First-principles data

Within optB88-vdW//rev-vdW-DF2, the elementary step CH₃CH₂I* → CH₃CHI* + H* on CO-covered Ir(111) with 7.8 preadsorbed CO per nm² (surface cell area 1.03 nm²) (remark: the same calculation in rev-vdW-DF2 missed its lab check on clean surfaces' barriers; the layer rearranges into a higher form than its reference, and a lower one may exist; the barrier may be too high, as the path starts above the reactants' lowest state) is found to have an E_TS − E_IS, with the adsorbed reactant as initial state of 1.67 eV.
the reaction SiCl4* → SiCl3* + Cl* on Si-terminated NiSi2(111) precovered with 13.0 Si per nm² (1.15 nm² cell) was studied in RPBE//rev-vdW-DF2 (remark: the saddle is mainly another motion than the bond's breaking; the reactant is unbound in this method, so this means little), where its E_TS − E_IS, with the adsorbed reactant as initial state equals 0.84 eV.
Within DFT-LDA, wurtzite-structure GaN containing 8.33 at.% calcium and 8.33 at.% silicon relative to total cations ((0001) film, 0% epitaxial strain, one Ga₄₀Ca₄Si₄N₄₈ SQS supercell, single-domain state) (remark: not checked against measurements) is found to have an elastic constant C11 of 322 GPa, an elastic constant C12 of 130 GPa, an elastic constant C13 of 108 GPa, an elastic constant C33 of 346 GPa and an elastic constant C44 of 83 GPa.
An O atom (in Cl3HOW; bonded to H and W; accepting an H bond from O) of the adsorbed product of the step O-WCl4* + H2O → O-WCl3(OH)* + HCl (earlier: WCl5 binds at O-H and loses Cl as HCl) on hydroxylated (0001) surface of α-Al₂O₃ with a bridging OH density of 15.3 nm⁻² (coverage 0.73 × 10¹⁴ cm⁻²) was studied in PBEsol ΔSCF on r²SCAN+rVV10 geometries (remark: its lab check passed, but had no case like this; the product may have lower forms), where its O 1s core ionization energy (relative to the vacuum level of the surface with no adsorbate, calibrated using one experimental peak) equals 535.56 eV and its O 1s binding energy shift relative to the substrate peak equals 1.22 eV.